First-principles data

amorphous InGaZnO4 (cooled at 270 K/ps), O atom (bonded to 1 In, 1 Ga and 2 Zn; 2.82 Å from the defect) at interstitial H (charge -1; as H on metal; nearest metals Zn at 1.7 Å, Zn at 1.7 Å, Zn at 2.4 Å, Zn at 2.5 Å and Zn at 3.0 Å) by DFT-r2SCAN (remark: such values missed their lab check; a learned potential made the glass; usually not the lowest form at this charge) → NQCC C_Q for ¹⁷O 3.62 MHz, asymmetry parameter η of the electric field gradient tensor 0.47